At the EV93 level, YNbO<sub>4</sub> (yttrium niobate) (P2/c) shows a harmonic average of the effective mass of holes over crystal directions of 1.861 mₑ. According to optB88-vdW, the (001) face of AlHf<sub>8</sub> (I4/mmm) (4.3 Å film) has a density of electronic states g(E) within roughly 0.2 eV on either side of the Fermi level of 0.956 states/eV per atom. At the PET-OMAD-S (machine-learned potential) level, ScRhCuSi2 (I-4m2) shows a min. optical phonon freq. at Γ (imag. as negative) of 133.4 cm-1. At the GGA-PBEsol level, Cu<sub>3</sub>Ni (Pmmn) shows a density of electronic states g(E) within roughly 0.2 eV on either side of the Fermi level of 0.450 states/eV per atom. According to HSE12, the (0001) face of Zn<sub>3</sub>Au<sub>3</sub>Ca (P6<sub>3</sub>/m) (10.5 Å film) has a theoretical band gap of 0.0 eV. According to r²SCAN, the (11-20) face of Al<sub>3</sub>GaAs<sub>3</sub>Sb (P3m1) (10.2 Å film) has an IP of 5.3 eV. At the MACE-MPA-0 (machine-learned potential) level, SnPd<sub>4</sub> (Fdd2) shows an enthalpy of formation of -0.4 eV/atom. According to HSE, Al<sub>2</sub>Ga<sub>2</sub>BAs<sub>5</sub> (Cm) has a theoretical widest band gap in the vicinity of the Fermi level of 1.490 eV and a theoretical HOMO-LUMO energy gap ΔE<sub>HL</sub> of 1.490 eV. According to HSE, Zn substituting for Cu in TiCu3 (P63/mmc) (1 in 18) has an energy of substitution of -0.5 eV. At the GGA-PBEsol level, Rh<sub>2</sub>MgSi (Cmcm) shows a bulk modulus B of 155 GPa. At the r²SCAN level, Zn-site Cd in ZnHgMg<sub>2</sub>Te<sub>4</sub> (P-4m2) (1 in 4) shows an energy of substitution of -0.1 eV. According to MACE-MPA-0 (machine-learned potential), IrBaO<sub>5</sub> (P-1) has a cell volume per atom of 15 A^3/atom. According to HSE, Al<sub>4</sub>InPAs<sub>4</sub> (R3m) has a theoretical widest band gap in the vicinity of the Fermi level of 1.502 eV and a theoretical HOMO-LUMO energy gap ΔE<sub>HL</sub> of 1.502 eV. At the rVV10 level, a 2D form of SnTaHfSe<sub>6</sub> (Cm) (1 layer) (remark: doubtful) shows a WF of 5.5 eV. According to r2SCAN+D3(BJ), a 2D form of SnZrS<sub>2</sub>Te<sub>2</sub> (Pm) (5 layers) has an average nearest-neighbor distance of 2.661 Å, a thickness d from the bottommost to the topmost atom of 29.15 Å and an avg. interlayer spacing of 6.471 Å. At the HSE level, the (010) face of Pt<sub>2</sub>TiZrSi<sub>2</sub> (Pmc2<sub>1</sub>) (7.4 Å film) (remark: doubtful: it includes the strain energy of another functional's geometry) shows a surface energy γ of 2.5 J/m². According to GGA-PBEsol, the (100) face of MgSrSi (Pnma) (11.6 Å film) has a surface energy γ of 1.2 J/m². At the r²SCAN level, W-site Ta in WMg<sub>3</sub>N<sub>4</sub> (Pmn2<sub>1</sub>) (1 in 4) shows a lattice parameter a of 6.780 Å, a cell parameter along the b axis of 5.858 Å, a c lattice constant of 5.212 Å, an average bond length at the dopant site (4 nearest neighbors) of 1.940 Å and a relative change in volume per atom of 0.715 %. According to GGA-PBEsol, the (110) face of ZnTi<sub>8</sub> (I4/mmm) (12.2 Å film) has a WF of 4.2 eV. According to GGA-PBEsol, W<sub>3</sub>CrAg<sub>2</sub>Sc<sub>2</sub>O<sub>16</sub> (P-4m2) (remark: doubtful) has an average electron effective mass of 5.16 mₑ. According to r2SCAN+D4, the (11-20) surface of wurtzite MgS (P63mc) (14.1 Å film) has a conduction band minimum below the vacuum level of 2.6 eV. According to PET-MAD-S 1.6 (machine-learned potential), the (100) surface of Ir2Si (Pnma) (10.5 Å film) has a surface energy γ of 2.5 J/m². At the r²SCAN level, the (010) face of AuSrBa<sub>4</sub> (P2<sub>1</sub>/m) (12.5 Å film) shows a surface energy γ of 0.4 J/m². According to r2SCAN+D4, the (100) surface of Ba2AgSbO6 (I4/m) (5.6 Å film) has a conduction band minimum below the vacuum level of 5.2 eV. At the PET-MAD-S 1.6 (machine-learned potential) level, CuPt<sub>2</sub>Hf (I4/mmm) shows an enthalpy of formation of -0.9 eV/atom. At the LDA (VWN) level, a (110) film of Co2Pt (about 7 Å thick ({100} on the underlying cubic axes)) shows a net magnetic moment μ of 1.3 μB per atom. According to r²SCAN, a neutral vacancy on the Ca sublattice in Rh<sub>3</sub>RuCa<sub>2</sub>Si<sub>4</sub> (P-4m2) (30-atom cell, from the pure elements) has a formation energy of 3.7 eV. According to r²SCAN, a neutral vacancy on the Al sublattice (next to 9 Al and 2 Ni) in Al<sub>12</sub>NiRu (Amm2) (28-atom cell) has a density of electronic states g(E) within roughly 0.4 eV on either side of the Fermi level of 0.316 states/eV per atom. At the rSCAN level, Se substituting for P (site 1 of 2) in La5P4S (C2/m) (1 in 12) shows a density of electronic states g(E) within roughly 0.4 eV on either side of the Fermi level of 0.274 states/eV per atom. According to r²SCAN, the (11-20) face of MoW<sub>2</sub>Ta<sub>3</sub> (P3m1) (9.1 Å film) (remark: doubtful) has a density of electronic states g(E) within roughly 0.2 eV on either side of the Fermi level of 0.758 states/eV per atom. At the r2SCAN+D3(BJ)+SOC level, Ba-site Y in Al<sub>7</sub>ZnBa<sub>2</sub> (P-4m2) (1 in 8) shows a density of electronic states g(E) within roughly 0.4 eV on either side of the Fermi level of 0.253 states/eV per atom. According to SevenNet-0+D3(BJ) (machine-learned potential), MgHfN2 (Fdd2) has a cell volume per atom of 14 A^3/atom.